DFT results

crystal & case & functional & remark & result \\
\hline
hydroxylated monoclinic HfO$_2$($\bar{1}$11) with 2.3×10¹⁴ cm⁻² terminal and 2.3×10¹⁴ cm⁻² bridging OH groups & reaction O-H* + HfBr4 → O-HfBr3* + HBr (first ligand exchange), 1.31 nm² cell & RPBE//r²SCAN+rVV10 & not checked against measurements & adsorption energy prior to reaction, negative for binding -0.17 eV \\
H-covered Si(001)-2×1 & reaction GeH4(g) + H* → GeH3* + H2(g) (exchange with a surface group; the molecule's Ge atom gives one of its own H atoms to the leaving group, and takes the surface's) at a surface Ge atom next to Ge, 2.36 nm² cell & rev-vdW-DF2//r²SCAN+rVV10 & not checked against measurements & adsorption energy prior to reaction, negative for binding -0.19 eV; net reaction energy including product desorption, from separated reactants to separated products -0.48 eV; reaction energy from separated reactants to adsorbed products, before desorption -0.51 eV; desorption energy of the gas-phase product 0.04 eV \\
bare anatase TiO$_2$ (101) slab & ligand transfer O* + SOCl2 → O-SOCl* + Cl*, which hands Cl to a top Ti atom (originally bonded to 5 O), 1.55 nm² cell & HSE06-D3(BJ)//r²SCAN+rVV10 & not checked against measurements & pre-reaction adsorption energy, negative for a bound state -0.90 eV; reaction energy referenced to the separated reactants -1.47 eV; reaction energy from the separated reactants to the product, at the best site found -2.08 eV \\
fluorinated α-Al2O3(0001), with 15.3 F per nm² & ligand transfer F* + Zn(CH3)2 → CH3* + ZnF(CH3), which hands CH3 to a top Al atom (originally bonded to 3 O and 3 F), 1.37 nm² cell & rev-vdW-DF2//r²SCAN+rVV10 & not checked against measurements & pre-reaction adsorption energy, negative for a bound state -0.24 eV; overall reaction energy for the lowest-energy surface structure found, separated reactants to separated products 1.73 eV \\
H-passivated Si(001)-(2×1) with +3.0% biaxial in-plane strain & reaction BH3(g) + H* → BH2* + H2(g) (exchange with a surface group; the two bonds swap partners) at a surface Si atom, 2.51 nm² cell & ωB97M-V//r²SCAN+rVV10 & not checked against measurements & adsorption energy prior to reaction, negative for binding -0.70 eV; net reaction energy including product desorption, from separated reactants to separated products 0.05 eV; reaction energy from separated reactants to adsorbed products, before desorption -0.01 eV; desorption energy of the gas-phase product 0.06 eV \\
clean InP(001) with the (2×4) mixed-dimer reconstruction & reaction AsH3(g) → AsH2* + H* (dissociative adsorption; AsH2 goes to the In atom and H to the P atom) at the two atoms of one dimer (bare In and bare P), 2.77 nm² cell & r²SCAN+rVV10 & not checked against measurements & adsorption energy prior to reaction, negative for binding -0.51 eV; energy of reaction, from isolated reactants to product -1.05 eV \\
Mo(110), with half a layer of O in threefold hollows (2×1) & etch step HBr(g) → Br (on 3 Mo) + H (on 1 O) (HBr splitting its H-Br bond, starting over Mo and O), 1.12 nm² cell & rev-vdW-DF2//r²SCAN+rVV10 & not checked against measurements & pre-reaction adsorption energy, negative for a bound state -0.41 eV; reaction energy referenced to the separated reactants -1.43 eV \\
bare (0001) surface of β-Si$_3$N$_4$ & etch step *NH + HBr(g) → Br (on 1 Si) + *NH-H (HBr splitting its H-Br bond; once the site has reacted with 1 HBr), 1.50 nm² cell & RPBE//r²SCAN+rVV10 & not checked against measurements; the surface is metastable, as it has a lower form & pre-reaction adsorption energy (negative = favorable) -0.22 eV; ΔE$_{rxn}$ from isolated reactants to product -1.27 eV \\
fluorinated monoclinic ZrO$_2$($\bar{1}$11) surface at a F coverage of 18.0 nm⁻² & ligand transfer F* + Ga(NMe2)3 → NMe2* + GaF(NMe2)2, which hands NMe2 to a top Zr atom (originally bonded to 5 F and 3 O), 1.33 nm² cell & RPBE//r²SCAN+rVV10 & not checked against measurements; the starting site has a lower form; the surface is metastable, as it has a lower form & pre-reaction adsorption energy, negative for a bound state 0.65 eV; reaction energy ΔE = E(separated products) − E(separated reactants) 0.39 eV; reaction energy from the separated reactants to the adsorbed products, before desorption 0.26 eV; desorption energy of the volatile product 0.13 eV; overall reaction energy for the lowest-energy surface structure found, separated reactants to separated products 0.34 eV \\
α-cristobalite SiO$_2$(101) surface with 4.9 single silanols/nm² & etch step (*O)2SiF2 + SF4(g) → (*O)SiF3 + *OSF3 (SF4 breaking the Si-O back bond; once the site has reacted with 1 HF), 1.63 nm² cell & rev-vdW-DF2//r²SCAN+rVV10 & not checked against measurements & pre-reaction adsorption energy (negative = favorable) -0.47 eV; ΔE$_{rxn}$ from isolated reactants to product 0.49 eV; reaction energy from separated reactants to product at the most favorable site found 0.01 eV \\
fluorinated β-Ga$_2$O$_3$(010) with 11.6 F/nm² & ligand transfer F* + GeCl4 → Cl* + GeFCl3, which hands Cl to a top Ga atom (originally bonded to 3 F and 2 O), 1.37 nm² cell & HSE06-D3(BJ)//r²SCAN+rVV10 & not checked against measurements; the surface is metastable, as it has a lower form & pre-reaction adsorption energy, negative for a bound state -0.79 eV; reaction energy from the separated reactants to the adsorbed products, before desorption -0.58 eV \\
clean Si0.75Ge0.25(001)-2×1, strained to the lattice of Si (−1.0%) & reaction PH3(g) → PH2* + H* (dissociative adsorption) at the two atoms of one dimer (bare Ge and bare Ge), 2.36 nm² cell & HSE06-D3(BJ)//r²SCAN+rVV10 & not checked against measurements; one random arrangement of the alloy; the adsorbed state is at another site & adsorption energy prior to reaction, negative for binding -1.41 eV \\